{"compound": "corundum (Al2O3)", "system": "Bi on Al's site, net spin 0 μB at charge +2 and 1 μB at charge +1", "method": "hybrid DFT (HSE06)", "remark": "such values missed their lab check", "relaxation energy (charge +2, from the geometry of charge +1) [eV]": 1.37, "Huang Rhys factor (charge +2, from the geometry of charge +1)": 30, "effective phonon energy (charge +2, along the +2/+1 configuration coordinate) [meV]": 36, "relaxation energy (charge +1, from the geometry of charge +2) [eV]": 1.55, "Huang Rhys factor (charge +1, from the geometry of charge +2)": 35, "effective phonon energy (charge +1, along the +2/+1 configuration coordinate) [meV]": 37}
{"compound": "the second transition state in the aqueous cleavage of the Si-O bond of Si(OH)3-OH by acid hydrolysis with H3O⁺", "system": "no further explicit waters, etchant at 1 mol/L, associative path; at this point: Si-O breaks", "method": "B3LYP-D4/C-PCM", "Si-O distance (bond to the leaving group) [Å]": 2.906, "magnitude of the imaginary frequency [cm-1]": 71}
{"compound": "ZrB2", "space_group": "P6/mmm", "system": "F migration by the interstitial mechanism", "method": "r²SCAN+rVV10 on rescaled r²SCAN geometries", "remark": "not checked against measurements", "migration barrier for diffusion within the (001) plane (without zero-point energy) [eV]": 1.32, "migration barrier for diffusion within the (001) plane (with zero-point energy from r2SCAN) [eV]": 1.30}
{"compound": "Ir(111) with 0.25 ML of O in fcc hollows, (2×2)", "system": "band of the C-H stretch of CH2 bonded to two C (the highest in wavenumber of 3 such; 2 modes per cell) at the reacting site after the step Ru(EtCp)2 → C14H17Ru* + H* (Ru(EtCp)2 dissociates at a C-H bond of an ethyl's CH3), 1.0 nm² cell", "method": "r²SCAN+rVV10", "remark": "not checked against measurements; the product may have lower forms", "infrared intensity (per cell, field normal to the surface) [km/mol]": 0.0}